{"compound": "cubic CaPd3O4", "space_group": "Pm-3n, No. 223", "system": "r2SCAN structure", "method": "r2SCAN + Boltzmann transport with a constant mean free path", "remark": "this method missed its lab check; it has a gap, or nearly one, in some functional, so may be no metal; the bands' parts of the mean Hall coefficient nearly cancel, so unequal scattering could change even its sign", "295 K ordinary Hall coeff. (low field, − for electrons, + for holes) [×10⁻¹⁰ m³/C]": 0.709}